DFT results

## RaAg2Au4 (C2/c)
DFT-r2SCAN results
magnetic moment per atom: 0.00 μ_B/atom

## CoNi3Si2 (P21/m)
DFT-r2SCAN results
magnetic moment per atom: 0.00 μ_B/atom

## CrSnF7 (P21)
r2SCAN+U+rVV10 results
computed min. direct gap: 2.94 eV

## La2MgGeO6 (P-1)
DFT-r2SCAN results
ΔE_f: -3.08 eV/atom